crystal  symmetry  theory  result
Ge3P4  P-43m  PBEsol  cell volume per atom 20 Å³ per atom
Ta2V2CN3  Pm  HSE06  computed bandgap 0.0 eV